Computed values

When orthorhombic Fe5PdB2 in Immm (FM state) is calculated with PBEsol, the magnetization M is 1.21 μB/atom.

We ran r2SCAN on orthorhombic NiNa2O2 in Immm (ε_biax = -0.5% in the (100) plane) and found that its hole effective mass (harmonic mean over directions) is 3.451 m0, its E_strain is 0.354 meV per atom and its mean in-plane normal stress in the tension-positive convention is -0.927 GPa.

When orthorhombic SnHf3 in Cmcm is calculated with HSE06, the theoretical bandgap energy is 0.00 eV.

We ran PBEsol on monoclinic Ge2Sn3C3 in Pm (under uniaxial strain of +1.5% in the [100] direction) and found that its density of states within about 0.2 eV of the Fermi energy is 0.092 states/eV per atom, its E_strain is 1.367 meV per atom and its uniaxial stress (+ tensile, − compressive) is 1.698 GPa.

When tetragonal MgK2GeS4 in I-42m is calculated with PET-MAD-S 1.6 (machine-learned potential), the Voigt–Reuss–Hill shear modulus is 16.57 GPa, the Hill-averaged Young's modulus is 41.71 GPa, the elastic stiffness constant C11 is 52.43 GPa, the elastic stiffness constant C12 is 12.94 GPa, the elastic stiffness constant C13 is 10.57 GPa and the elastic stiffness constant C33 is 93.76 GPa.

We ran mTASK on hexagonal SnTa2 in P6_3/mmc and found that its density of states within about 0.2 eV of the Fermi energy is 0.676 states/eV per atom.

When tetragonal MoCrSm2O8 in I-4m2 (under uniaxial strain of +3% in the [001] direction) is calculated with PBEsol, the magnetization M is 1.00 μB/atom.

When V2W4C3N3 in P3m1 (on the lattice of Nb2W4C3N3) is calculated with PET-OMat-S (machine-learned potential), the bulk elastic modulus is 251 GPa.

We ran SevenNet-0 (machine-learned potential) on orthorhombic Pd2Co in Immm ((001)-plane biaxial strain: +2.25%, cell clamped out of plane) and found that its E_strain is 17.39 meV per atom and its mean in-plane normal stress in the tension-positive convention is 8.305 GPa.

We ran v2-sregTM on cubic AsTe in Fm-3m (+3.6% shear, axes [001] and [110]) and found that its density of states within about 0.2 eV of the Fermi energy is 0.513 states/eV per atom and its average Fermi velocity is 15.16 10⁵ m/s.

We ran MGGAC on KAg2PSe4 in I222 and found that its me* is 0.73 m0.

We ran PBEsol on orthorhombic SnIrHf in Pnma and found that its E_f is -0.55 eV atom⁻¹.

When MgCd in P4/mmm is calculated with LDA, the density of states within about 0.2 eV of the Fermi energy is 0.321 states/eV per atom, the average Fermi velocity is 12.57 10⁵ m/s, the E − E(Pmma) is 13.68 meV per atom, the Voigt–Reuss–Hill shear modulus is 15.11 GPa, the Hill-averaged Young's modulus is 41.75 GPa and the Hill-averaged Poisson ratio is 0.382.

We ran PET-MAD-S 1.6+D3(BJ) (machine-learned potential) on rhombohedral BiAt3 in R-3 and found that its E_f is -0.52 eV atom⁻¹.

We ran MACE-MPA-0 (machine-learned potential) on tetragonal MgSrSb in I4/mmm and found that its lowest q = 0 optical phonon frequency ν_opt (minus sign if imaginary) is 59.54 1/cm.

We ran EAM (force field) on tetragonal CuCoTi4 in P4/mmm (ε_biax = +1% in the (110) plane) (remark: doubtful: it relaxed to a cell whose proportions differ from the given one's by over 8%) and found that its E_strain is 1.983 meV per atom and its mean in-plane normal stress in the tension-positive convention is 1.996 GPa.